At the rev-vdW-DF2 level, Ru(chd)(CO)3 adsorbed on Ru(0001) precovered with 7.5 H per nm² (1.59 nm² cell, chd: 1,3-cyclohexadiene) shows a sum of net atomic Bader charges over the adsorbate of -1.34 e, an adsorbate-induced work function change of -0.72 eV and a highest harmonic wavenumber of the adsorbate of 3101 cm⁻¹.

According to r2SCAN+rVV10, H adatom on clean Cu(110) (coverage of 0.93 × 10¹⁴ cm⁻²) has an adsorbate charge state from Bader charge analysis (net charge, electron gain negative) of -0.30 e, a work function shift upon adsorption of 0.07 eV and an absolute net spin population of the adsorbate from Hirshfeld analysis of 0.00 Bohr magnetons.